Computed values

cluster of 4 ruthenium atoms on hydroxylated monoclinic HfO$_2$($\bar{1}$11) with terminal and bridging OH densities of 2.3 and 2.3 per nm², most stable three-dimensional or standing geometry
functional: r2SCAN+rVV10
shortest Ru-Ru distance within the cluster: 2.32 Å
shortest distance to a surface O atom: 2.10 Å
net Bader charge on the cluster: 0.23 e
net Hirshfeld spin moment on the cluster: 5.9 μB
adhesion energy against the free cluster frozen in this shape (positive if bound): 5.17 eV